Simulation summary

[r2SCAN on HSE06 geometries] rutile TiO2 (space group P42/mnm), Fe on Ti's site, charge +1, spin 3/2, about C2v symmetry, nucleus: Ti with 6 O at 1.92 to 2.02 Å, 2.94 Å from the atom with the most spin, mean of 2 alike (remark: not checked against measurements; this charge is never the stable one; the ground state is unsure): ⁴⁷Ti quadrupolar coupling constant = -19.3 MHz